Calculated properties

Compound & Case & Theory & Remark & Result \\
\hline
Si(111) with a full monolayer of H in on-top sites & band of the antisymmetric deformation of CH3 bonded to Si (6 modes per cell) at the reacting site after the step Si-H* + SiMe3(NMe2) → Si-SiMe3* + HNMe2, 1.2 nm² supercell & r2SCAN+rVV10 & the product may have lower forms & lower end of the band's harmonic frequency range 1429 cm⁻¹; ν̃_harm of the band's highest-wavenumber component 1452 cm⁻¹ \\
hydrogen-terminated Si$_{0.5}$Ge$_{0.5}$(100) (2×1 reconstruction, one hydrogen atom at each end of every dimer) & band of the rock of CH3 bonded to Si (mixed with the antisymmetric Si-C stretch of CH3 bonded to Si; the 3rd highest in wavenumber of 3 such; 3 modes per cell) at the reacting site after the step Si-H* + SiMe3(NMe2) → Si-SiMe3* + HNMe2, 1.2 nm² supercell & r2SCAN+rVV10 & one random arrangement of the alloy; the product may have lower forms & lower end of the band's harmonic frequency range 674 cm⁻¹; ν̃_harm of the band's highest-wavenumber component 694 cm⁻¹ \\
β-Si$_{3}$N$_{4}$(0001) with NH$_{2}$ and NH coverages of 6.0 and 6.0 nm⁻² & band of the scissor of NH2 bonded to Si (2 modes per cell) at the reacting site before the step N-H* + SiMe3Cl → N-SiMe2Cl* + CH4, 1.5 nm² supercell & r2SCAN+rVV10 & such values missed their lab check in r2SCAN+rVV10 & lower end of the band's harmonic frequency range 1524 cm⁻¹; ν̃_harm of the band's highest-wavenumber component 1529 cm⁻¹ \\
otherwise H-covered Ge(110) & band of the bend of GeH bonded to three Ge (4 modes per cell) at the reacting site before the step Si2H6(g) → Si2H5* + H* (at two bonded surface atoms (bare Ge and bare Ge)), 1.4 nm² cell & r2SCAN+rVV10 & - & lower end of the band's harmonic frequency range 569 cm⁻¹; ν̃_harm of the band's highest-wavenumber component 580 cm⁻¹ \\
hydroxylated (-111) face of monoclinic-phase HfO$_{2}$ with singly coordinated OH at 2.3 nm⁻² and bridging OH at 2.3 nm⁻² & band of the rock of CH3 bonded to Si (mixed with the antisymmetric Si-C stretch of CH3 bonded to Si; the 3rd highest in wavenumber of 3 such; 3 modes per cell) at the reacting site after the step O-H* + SiMe3Cl → O-SiMe3* + HCl, 1.3 nm² supercell & r2SCAN+rVV10 & such values missed their lab check in r2SCAN+rVV10; the product may have lower forms & lower end of the band's harmonic frequency range 671 cm⁻¹; ν̃_harm of the band's highest-wavenumber component 691 cm⁻¹ \\
fluorinated α-Al2O3(0001), with 15.3 bridging F per nm² & band of the Al-F stretch of F bonded to two Al (mixed with the skeletal bend at Al bonded to three F and three O; motion of the slab's own bonds; 20 modes per cell), 1.4 nm² supercell & r2SCAN+rVV10 & such values missed their lab check in r2SCAN+rVV10 & lower end of the band's harmonic frequency range 641 cm⁻¹; ν̃_harm of the band's highest-wavenumber component 710 cm⁻¹ \\
a-SiO$_{2}$ with 4.1 surface OH sites per nm² & band of the torsion of OH bonded to Si (the lower in wavenumber of 2 such; 2 modes per cell) at the reacting site after the step O-SiHCl2* + H2O → O-SiHCl(OH)* + HCl (earlier: SiHCl3 binds at O-H and loses Cl as HCl), 1.5 nm² supercell & r2SCAN+rVV10 & such values missed their lab check in r2SCAN+rVV10; one small patch, and a learned potential made the glass; the product may have lower forms; less sure, as it couples to atoms that were held & lower end of the band's harmonic frequency range 575 cm⁻¹; ν̃_harm of the band's highest-wavenumber component 594 cm⁻¹; band position in the harmonic approximation with the electric vector perpendicular to the surface 589 cm⁻¹; band position (harmonic, electric vector parallel to the surface) 582 cm⁻¹ \\
(3 NH$_{2}$ + NH$_{3}$)/AlN(0001) with one adsorbate atop every surface Al & band of the rock of NH3 bonded to Al (6 modes per cell), 1.0 nm² supercell & r2SCAN+rVV10 & the slab has an unscreened polarization field & lower end of the band's harmonic frequency range 870 cm⁻¹; ν̃_harm of the band's highest-wavenumber component 935 cm⁻¹ \\
clean Si0.25Ge0.75(001)-2×1 & band of the antisymmetric deformation of SiH3 bonded to Si (mixed with the scissor of SiH2 bonded to two Si; 3 modes per cell) at the reacting site after the step Si2H6(g) → Si2H5* + H* (at the two atoms of one dimer (bare Si and bare Si)), 2.5 nm² supercell & r2SCAN+rVV10 & the product may have lower forms & lower end of the band's harmonic frequency range 897 cm⁻¹; ν̃_harm of the band's highest-wavenumber component 922 cm⁻¹ \\
fluorinated rutile SnO2(110), with 4.7 terminal F and 4.7 bridging F per nm² & band of the skeletal bend at Sn bonded to two F and four O (mixed with the symmetric Sn-F stretch of F bonded to two Sn; 2 modes per cell), 1.3 nm² supercell & r2SCAN+rVV10 & such values missed their lab check in r2SCAN+rVV10 & lower end of the band's harmonic frequency range 442 cm⁻¹; ν̃_harm of the band's highest-wavenumber component 458 cm⁻¹ \\
GaN(10-10) with 1 ML NH$_{2}$ atop surface Ga and 1 ML H atop surface N (one per site) & band of the symmetric N-H stretch of weakly hydrogen-bonded NH2 bonded to Ga (6 modes per cell), 1.0 nm² supercell & r2SCAN+rVV10 & - & lower end of the band's harmonic frequency range 3390 cm⁻¹; ν̃_harm of the band's highest-wavenumber component 3407 cm⁻¹ \\
bare Cu(111) & band of the bend of CH bonded to two C (the 5th highest in wavenumber of 8 such; 2 modes per cell) at the reacting site after the step aniline → NHPh* + H* (aniline dissociates at a bond to H), 0.9 nm² cell & r2SCAN+rVV10 & such values missed their lab check in r2SCAN+rVV10; the product may have lower forms & lower end of the band's harmonic frequency range 947 cm⁻¹; ν̃_harm of the band's highest-wavenumber component 977 cm⁻¹ \\
hydroxylated MgO(111), with 13.1 bridging OH per nm² & band of the antisymmetric deformation of CH3 bonded to Si (6 modes per cell) at the reacting site after the step O-H* + SiMe3(NMe2) → O-SiMe3* + HNMe2, 0.9 nm² supercell & r2SCAN+rVV10 & such values missed their lab check in r2SCAN+rVV10; the product may have lower forms & lower end of the band's harmonic frequency range 1443 cm⁻¹; ν̃_harm of the band's highest-wavenumber component 1485 cm⁻¹ \\
H-terminated 4H-SiC(0001) (one H per surface Si atom) & band of the Si-H stretch of SiH bonded to three C (5 modes per cell) at the reacting site before the step Si-H* + MoO2Cl2 → Si-MoO2Cl* + HCl, 1.0 nm² supercell & r2SCAN+rVV10 & - & lower end of the band's harmonic frequency range 2174 cm⁻¹; ν̃_harm of the band's highest-wavenumber component 2189 cm⁻¹ \\
bare Ru(0001) & band of the antisymmetric C-H stretch of CH3 bonded to C (2 modes per cell) at the reacting site before the step Et* + H* → C2H6 (earlier: C2H6 dissociates at a bond to H), 1.0 nm² cell & r2SCAN+rVV10 & such values missed their lab check in r2SCAN+rVV10 & lower end of the band's harmonic frequency range 3074 cm⁻¹; ν̃_harm of the band's highest-wavenumber component 3108 cm⁻¹ \\